Calculated properties

According to r2SCAN+U, orthorhombic BaO6U2 in No. 60 has a net magnetic moment of 0.00 μB per atom.